DFT results

Crystal  Space group  System  Theory  Strain energy [meV atom⁻¹]  Average in-plane stress (tensile positive) [GPa]
Sn4S7Te  R3m  +2% biaxial strain in the (0001) plane, other dimensions held  SevenNet-l3i5 (machine-learned potential)  4.193  1.243